r2SCAN gives BaCaOSe in No. 186 (remark: without LO-TO splitting) a highest Γ-point phonon frequency of 546 cm-1.